Computed values

When the reaction [C4H9S]* + MoO2Cl2 → Cl* + [C4H9S]MoO2Cl at a full inhibitor layer of butanethiol (bound by BuSH + F* → C4H9S* + HF; 4.2 per nm²), less one molecule per cell, on amorphous HfO2 surface with 6.7 F atoms per nm² (in-plane cell area 1.19 nm², pressure of the gas 10 Pa) is calculated with transition-state theory on HSE06-D3(BJ)//r2SCAN+rVV10 (remark: not checked against measurements; from a constrained structure, not a true saddle; one patch of a glass that a learned potential made; the slab has a lower form; the true top may be higher; with estimated vibrations), the Arrhenius E_a of the reaction from the adsorbed state at 400 °C is 0.71 eV, the base-10 logarithm of the unimolecular rate constant from the adsorbed state in s⁻¹ at 400 °C is 7.9 and the log10 of the reactive sticking probability at 400 °C is -2.4.
We ran transition-state theory on rev-vdW-DF2//r2SCAN+rVV10 on the reaction Ru(EtCp)2 → RuC14H17* + H* (Ru(EtCp)2 = bis(ethylcyclopentadienyl)ruthenium) at a full inhibitor layer of butanethiol (bound by BuSH → C4H9S* + H*; 0.7 per nm²) on dried amorphous SiO2, with strained, exposed Si and 1.4 free OH per nm² (1.45 nm² cell, gas at 10 Pa) (remark: not checked against measurements; from a constrained structure, not a true saddle; one patch of a glass that a learned potential made; the slab has a lower form; with estimated vibrations) and found that its Arrhenius E_a of the reaction from the adsorbed state at 250 °C is 1.90 eV, its base-10 logarithm of the unimolecular rate constant from the adsorbed state in s⁻¹ at 250 °C is -7.2, its common logarithm of the rate coefficient for the reverse process (per second) at 250 °C is 4.1 and its lg(r_f / s⁻¹) per site, reverse reaction excluded, T = 250 °C is -14.5.